Computed values

| Compound | Symmetry | System | Theory | Remark | Result |
|---|---|---|---|---|---|
| gas-phase reaction WCl3 → WCl2 + Cl | - | - | a collision-limit estimate on r2SCAN-D4//PBE0-D3(BJ) with Lindemann falloff | not checked against measurements; a ground state's spin is unsure | log10 of an upper bound on the rate constant in s⁻¹ (300 °C, in 100 Pa of N2) -25.7 |
| methylated amorphous SiO2 with 2.8 Si-CH3/nm² and 1.4 OH/nm² (model of SiOCH) | - | reaction O-H* + RuCpEt(CO)2 → O-RuEt(CO)2* + CpH (RuCpEt(CO)2 = dicarbonyl(cyclopentadienyl)(ethyl)ruthenium), at a gas pressure of 10 Pa, in a 1.45 nm² simulation cell | transition-state theory on HSE06-D3(BJ)//r2SCAN+rVV10 | r2SCAN+rVV10 missed its lab check on sticking probabilities; one patch of a glass that a learned potential made; the slab may have a lower form | log10 of the net rate per site in s⁻¹, ignoring competing reactions (150 °C) -10.1; log10 of the net rate per site in s⁻¹, ignoring competing reactions (250 °C) -7.6; log10 of the net rate per site in s⁻¹, ignoring competing reactions (350 °C) -6.0; log10 of the net rate per site in s⁻¹, ignoring competing reactions (450 °C) -5.1 |
| gas-phase reaction Al(iPr-amd)(C2H5)2 → Al(CH3CH(CH3)NC(CH2)NCH(CH3)CH3)(C2H5) + C2H6 | - | iPr-amd: N,N'-diisopropylacetamidinate | transition-state theory on ωB97M-V//PBE0-D3(BJ) with Lindemann falloff | this method missed its lab check on main-group rates | log10 of the rate constant in s⁻¹ (300 °C, in 100 Pa of N2) -11.5 |
| CH2OH on CH2CHCH2-precovered Mo(110) (2.7 CH2CHCH2/nm²) | - | surface cell area 1.12 nm² | optB88-vdW//rev-vdW-DF2 | the same calculation in rev-vdW-DF2 missed its lab check on clean surfaces | formation energy (against CH4(g), H2O(g) and H2(g)) 0.82 eV; change in adsorption energy from the clean surface (positive if weaker) 0.34 eV |
| W(110) with 0.9 O per nm² on its terrace | - | etch step *W + *O → WO(g) (the W is an adatom, and takes O from the terrace), 1.13 nm² cell | r2SCAN+rVV10 | not checked against measurements | reaction energy (to the adsorbed products, before desorption) 0.81 eV; reaction energy (to the adsorbed product in its lowest form found) 0.63 eV |
| orthorhombic Mg5Ga2 (pentamagnesium digallide) | Ibam | r2SCAN-optimized geometry with lattice parameters c < a < b | LAK | - | ballistic conductance per area (across the (001) plane) 0.496 ×10¹⁵ S/m²; ballistic conductance per area (across the (100) plane) 0.470 ×10¹⁵ S/m²; ballistic conductance per area (across the (010) plane) 0.503 ×10¹⁵ S/m²; ballistic conductance per area (across the (110) plane) 0.494 ×10¹⁵ S/m²; ballistic conductance per area (across the (101) plane) 0.499 ×10¹⁵ S/m²; ballistic conductance per area (across the (011) plane) 0.496 ×10¹⁵ S/m² |
| orthorhombic SnCu2Te3 | Imm2 | r²SCAN meta-GGA geometry, axes labelled b, c, a from longest to shortest | r2SCAN + Boltzmann transport with a constant mean free path | this method missed its lab check; without dispersion, so weakly bound layers or chains may lie too far apart; its Fermi surface is small, so slight doping could change this greatly; it has a gap, or nearly one, in some functional, so may be no metal; the bands' parts of the mean Hall coefficient nearly cancel, so unequal scattering could change even its sign; so anisotropic that a polycrystal's value can lie far from the mean | apparent carrier density from the size of the mean Hall coefficient at 295 K 0.178 ×10²² cm⁻³; Hall mobility at 295 K per nm of mean free path 1.44 cm²/(V s) |
| Al + Cr system (two neutral atoms in free space) | - | different orbitals for different spins, lowest state found | scalar-relativistic r2SCAN | - | net number of unpaired spins (0.5 Å apart) 1; net number of unpaired spins (0.6 Å apart) 1; net number of unpaired spins (0.9 Å apart) 3; net number of unpaired spins (1 Å apart) 3; net number of unpaired spins (1.1 Å apart) 3; net number of unpaired spins (1.2 Å apart) 3 |
| threefold-coordinated (sp²) amorphous BN | - | one NH3 molecule, bottleneck site of one supercell, within a ring formed by 8 B and 8 N atoms, centred 1.71 Å from the closest atom of the undistorted network, shortest contact H···B = 1.95 Å | PBE0-D3(BJ) on r2SCAN+rVV10 geometries | not checked against measurements; the glass is a bond-switching model; for the intact gas, which may also react with the glass; a lower path may be missing | barrier to permeation (highest point of the easiest path through the glass, relative to the free gas) 2.34 eV; barrier to diffusion (highest point of the easiest path through the glass, relative to the lowest site) 5.44 eV |
| monoclinic ordered Ga0.125Al0.875N | Cm | Ta-for-Al substitution, atomically ordered alloy, substitution at the 4b Wyckoff site, 4 neighbouring N atoms, average site–N distance 1.89 Å | HSE06 hybrid DFT | - | zero phonon line (hole capture at charge +1) 3.29 eV; relaxation energy (hole capture at charge +1) 0.80 eV; mean phonon energy (hole capture at charge +1) 85 meV; lower bound on the Huang Rhys factor (hole capture at charge +1) 9.3; classical barrier to nonradiative capture (hole capture at charge +1) 1.94 eV; emission peak if radiative (hole capture at charge +1) 2.49 eV |
| 4H-carborundum | - | H interstitial paired with a P-for-Si substitution, 4H polytype, charge +1, spin 1/2, on the hexagonal site of Si, about C3v symmetry, nucleus: Si with 4 C at 1.87 to 1.92 Å, 3.15 Å from the atom with the most spin, mean of 6 alike | PBEsol on HSE06 geometries | this charge is never the stable one; the isotropic part lacks core polarization | isotropic ²⁹Si hyperfine coupling a -7.30 MHz; axial ²⁹Si hyperfine coupling b (A∥ = a + 2b) -1.40 MHz |
| the gas-phase dissociative electron attachment e⁻ + CH3CHF → CH3CH⁻ + F | - | parent molecule: 1-fluoroethyl radical | PBE0-D3(BJ)//ωB97X-D3(BJ) | not checked against measurements | thermochemical threshold energy at 0 K 4.94 eV |
| MoI_ads → Mo_ads + I_ads on Mo3Si(110), Si-terminated | - | - | rev-vdW-DF2 | this method missed its lab check | activation barrier from the adsorbed reactant 0.90 eV |
| a-InGaZnO (In:Ga:Zn = 3:1:1) | - | In atom (bonded to 5 O and 1 H; to 6 O without the defect; 1.83 Å from the defect) at an O vacancy holding one H (charge -1; as H on metal; the missing O was bonded to 3 In; nearest metals In at 1.8 Å, In at 2.0 Å, In at 2.5 Å, Zn at 2.6 Å and In at 3.6 Å) | r2SCAN meta-GGA | not checked against measurements; a learned potential made the glass; metals trap two of the electrons, and in HSE06 such forms are almost never as stable as charge +1; without the cell's charged background, about 0.2 eV higher per unit of positive charge; with the core hole its sign may differ | initial-state In 1s binding-energy shift (relative to its element's mean in the defect-free film) -0.01 eV; initial-state In 1s binding-energy shift (relative to the same atom without the defect) -0.30 eV |
| HfO2/SiO2 on Si0.75Ge0.25(001) strained to Si | - | Si dangling bond (backed by one Ge, one O and one Si) (charge +1; 0.9 Å into the Si0.75Ge0.25 from the Si0.75Ge0.25/SiO2 interface at the channel's upper face; nearest its centre are Si at 0.0 Å, O at 1.6 Å and Si at 2.3 Å) in a stack | PBEsol on HSE06 geometries | atoms' shifts narrowly missed their lab check; one small model of the interface; the alloy is an ordered stand-in | initial-state Si 2p binding-energy shift caused by the defect (one atom 0.0 Å from the defect's centre) 1.40 eV; initial-state O 1s binding-energy shift caused by the defect (one atom 1.6 Å from the defect's centre) 0.80 eV; initial-state Si 2p binding-energy shift caused by the defect (one atom 2.3 Å from the defect's centre) 0.62 eV; initial-state Ge 2p binding-energy shift caused by the defect (one atom 2.3 Å from the defect's centre) 0.66 eV; initial-state Si 2p binding-energy shift caused by the defect (one atom 3.1 Å from the defect's centre) 0.35 eV; initial-state O 1s binding-energy shift caused by the defect (one atom 3.3 Å from the defect's centre) 0.29 eV |
| the gas-phase dissociative ionization e⁻ + AlF(NH2) → AlF + NH2⁺ + 2 e⁻ | - | - | r2SCAN-D4//ωB97X-D3(BJ) | not checked against measurements | thermochemical threshold energy at 0 K 13.61 eV |
| orthorhombic Bi3Ba2 | Immm | r2SCAN-relaxed structure, a < b < c | PBEsol + Boltzmann transport with a constant mean free path | not checked against measurements; without dispersion, so weakly bound layers or chains may lie too far apart | transverse orbital magnetoresistance Δρ/ρ (averaged over three axes, with field times mean free path at 100 T nm) 2.2 %; transverse orbital magnetoresistance Δρ/ρ (averaged over three axes, with field times mean free path at 1000 T nm) 48 %; longitudinal orbital magnetoresistance Δρ/ρ (averaged over three axes, with field times mean free path at 100 T nm) 1.3 %; longitudinal orbital magnetoresistance Δρ/ρ (averaged over three axes, with field times mean free path at 1000 T nm) 20 % |
| Si–C bond-breaking reaction between H2O and the organosilicate low-k model compound SiF3-CH3 in the aqueous phase | - | microsolvated by 4 additional waters, in pure water, associative channel | r2SCAN-D4/SMD//B3LYP-D4 | this method missed its lab check | Gibbs energy barrier at 25 °C (largest rise from the reactants or any minimum reached first) 131.9 kJ/mol; log10 of the Eyring rate per bond in s⁻¹ (25 °C, in pure water) -10.3 |
| monoclinic (P21/c) Hf0.5Zr0.5O2 with Sr on 6.25% of the cation sites and compensating vacancies on 3.12% of the O sites | - | stress-free, one quasi-random Hf15Zr15Sr2O62 cell | r2SCAN meta-GGA | not checked against measurements | energy relative to the polar Pca21 phase -29.2 meV per formula unit |
| wurtzite gallium mononitride | P63mc | W interstitial, total spin moment of 0 μB in the +4 charge state and 1 μB in the +3 charge state, with a metastable structure in the +4 charge state | HSE06 hybrid DFT | - | mass-weighted displacement ΔQ between the charge states (+4/+3) 2.60 amu^½ Å; largest displacement of an atom between the charge states (+4/+3) 0.24 Å |
| gas-phase reaction Al(N(CH3)2)2(iPr-amd) → AlH(N(CH3)2)(iPr-amd) + CH3NCH2 | - | iPr-amd: N,N'-diisopropylacetamidinate | r2SCAN-D4//PBE0-D3(BJ) | not checked against measurements | reaction enthalpy at 298 K 170.2 kJ/mol |
| amorphous TiO2 with 4.1×10¹⁴ OH/cm² | - | reaction O-H* + MoO2Cl2 → O-MoO2Cl* + HCl at a full inhibitor layer of trimethoxy(propyl)silane (bound by Si(nPr)(OMe)3 + H* → SiC5H13O2* + CH4O; 2.0 per nm²), less one molecule per cell,, at a gas pressure of 10 Pa, in a 1.46 nm² simulation cell | transition-state theory on rev-vdW-DF2//r2SCAN+rVV10 | not checked against measurements; one patch of a glass that a learned potential made; with estimated vibrations | log10 of the net rate per site in s⁻¹, ignoring competing reactions (250 °C) -0.6; log10 of the net rate per site in s⁻¹, ignoring competing reactions (400 °C) -0.6; log10 of the net rate per site in s⁻¹, ignoring competing reactions (550 °C) -0.6 |
| zinc-blende gallium(III) antimonide | - | Ge-for-Ga substitution, defects of charge +1 at 1 × 10²⁰ cm⁻³, no scattering by free electrons or holes | HSE06 (partly with r2SCAN force constants) + T-matrix and Boltzmann transport | the same calculation in r2SCAN missed its lab check on dopants that give free carriers; the defect's scattering is probably a little low; the change in the bonds probably reaches beyond the atoms calculated | lattice thermal conductivity at 200 K 61.2 W/(m K); lattice thermal conductivity at 400 K 27.9 W/(m K); lattice thermal conductivity at 600 K 17.3 W/(m K) |
| a-InGaZnO (In:Ga:Zn = 2:1:2) | - | Ga atom (neighbours O at 1.84, 1.91, 2.07 and 2.20 Å; H at 1.68 Å; nearest metal Zn at 2.91 Å; 1.68 Å from the defect) at an O vacancy holding one H (charge +1; as H on metal; the missing O was bonded to 1 In, 1 Ga and 1 Zn; nearest metals Ga at 1.8 Å, Zn at 1.9 Å, In at 2.2 Å, In at 3.5 Å and Ga at 3.5 Å) | r2SCAN meta-GGA | not checked against measurements; a learned potential made the glass; without the cell's charged background, about 0.2 eV higher per unit of positive charge; with the core hole its sign may differ | initial-state Ga 1s binding-energy shift (relative to its element's mean in the defect-free film) 0.53 eV; initial-state Ga 1s binding-energy shift (relative to the same atom without the defect) 0.57 eV |
| gaseous Mo(NtBu)(OH)2 | - | name: (tert-butylimido)dihydroxomolybdenum | B2GP-PLYP-D3(BJ)//ωB97X-D3(BJ) | not checked against measurements; a ground state's spin is unsure | vertical ionization energy 6.85 eV; adiabatic ionization energy 6.64 eV; vertical electron affinity 0.17 eV; adiabatic electron affinity 0.85 eV |
| cubic RuAl (ruthenium monoaluminide) | Pm-3m | stretched along [221], otherwise unconstrained | r2SCAN meta-GGA | - | Young's modulus (at small strain) 321 GPa |
| columnar-ordered Sc-substituted wurtzite AlN (Sc on 33.3% of cation sites, filled columns parallel to the c axis) | - | no external stress, supercell composition Al32Sc16N48 | DFT (PBEsol) | the same calculation in r2SCAN+rVV10 missed its lab check | optical permittivity perpendicular to c 5.42; optical permittivity along c 5.67 |
| surface reaction CHCCHCCHCO_ads → CHCCHCCH_ads + CO_ads over Ru(0001) | - | - | r2SCAN+rVV10//rev-vdW-DF2 | not checked against measurements | reaction energy (each species adsorbed separately) -0.23 eV |
| tetragonal MoSi2 (moly disilicide) | I4/mmm | C11b crystal, compressed along [100], cell otherwise free to relax | DFT (PBEsol) | not checked against measurements; in r2SCAN an instability sets in before the peak | ideal compressive strength (first peak of the true stress) 53.2 GPa; engineering compressive strain at the peak stress 14.7 % |
| S at the coincidence interface of Cu(111) with β-Si3N4(0001) | - | one solute atom per 0.50 nm², matched at 9:1 surface cells, rotated by 0°, Si3N4 strained by -0.3% and -0.3% | r2SCAN meta-GGA | not checked against measurements; an idealized interface, with no sites tried inside the Si3N4 | segregation energy from a substitutional site in bulk Cu (negative if bound) (most stable site) -0.95 eV |
| extra Rb atom in FSG dielectric (SiOF) (7% F) | - | Fermi level in the centre of the gap | PBEsol on r2SCAN geometries | not checked against measurements; the glass is a bond-switching model | most stable charge state 1 e |
| the second transition state in the aqueous cleavage of the Ge-O bond of Ge(OGeH3)(OH)2-OGeH3 (a cluster model of GeO2) by HF | - | 3 further explicit waters, etchant at 1 mol/L, associative path; at this point: H transfer | ωB97M-V/SMD//B3LYP-D4 | - | Ge-O Wiberg bond order (bond to the leaving group) 0.52; intrinsic atomic orbital charge on the central Ge 1.74 e; intrinsic atomic orbital charge on the leaving O -0.87 e |